Simulation summary

* Ti2Co2NiSi4 in P3m1, (11-20) surface, 7.5 Å film: DFT-PBEsol E_vac − EF 4.35 eV
* TiRhCoAl (110) in P4mm, No. 99, 4.2 Å thick layer: DFT (r2SCAN) E_vac − EF 4.64 eV
* WSSe in R3m, No. 160, sheet, 5L: DFT (LDA) (remark: doubtful) E_vac − EF 3.54 eV
* ordered Hf0.75Zr0.25O2 (010) in Immm, No. 71, 3.4 Å thick layer: DFT-PBE E_vac − EF 5.87 eV
* Pd3Ag (100) in I4/mmm, No. 139, 5.8 Å thick layer: DFT-PBEsol E_vac − EF 5.06 eV
* Ni in Fm-3m, (111) surface, 13.8 Å film: DFT (LDA) E_vac − EF 5.50 eV [lab value: work function 5.24 eV (single crystal, (111) face, recommended from several methods)]
* CuInAl (110) in Fmmm, No. 69, 4.4 Å thick layer: DFT-PBEsol E_vac − EF 4.32 eV
* IrCoSi2 in P21, (001) surface, 13.9 Å film: DFT-PBE E_vac − EF 4.61 eV